Task: estimate the r²SCAN+rVV10 result for orthorhombic BaIn2Te4 (Cccm).
Answer: energy required to release Te as the elemental solid 0.73 eV per Te atom and mass fraction released as Te in the first step 14.5 %

Task: estimate the r²SCAN+rVV10 result for rhombohedral AgBiTe2 (R-3m) (remark: the crystal is unstable).
Answer: energy required to release Te as the elemental solid 0.14 eV per Te atom